According to PBEsol ΔSCF on r²SCAN geometries, technetium at the hafnium position in monoclinic HfO2 (P2_1/c, No. 14) (charge +3, atom: Hf with 7 O at 2.03 to 2.32 Å, 4.0 Å from the defect) (remark: such values missed their lab check, which had only other elements; the frozen core may make Hf's shifts 10 to 20% too large) has a ΔEB(Hf 4f) relative to the perfect crystal of 0.75 eV.
At the rev-vdW-DF2//r²SCAN+rVV10 level, the reaction O-H* + Si2Cl6 → O-Si(SiCl3)Cl2* + HCl (first ligand exchange; SiCl3 = trichlorosilyl) on dried amorphous SiO2, with strained, exposed Si and 1.4 free OH per nm² (1.45 nm² cell) (remark: not checked against measurements; one patch of a glass that a learned potential made) shows an energy of the separated products relative to the separated reactants of -0.70 eV and a reaction energy ΔE from non-interacting reactants to adsorbed products, desorption not included of -0.42 eV.